Formula & Symmetry & Case & Theory & Remark & Relaxation volume (charge state +1, electron reservoir at the VBM) [Å3] & Trace of the relaxation volume tensor for q = +1, EF at the CBM [Å3] \\
\hline
α-Al2O3 & R-3c & Ge on Al's site next to N on O's site, in its lowest form at each charge & DFT-HSE06 & not checked against measurements & 3.8 & 12.0 \\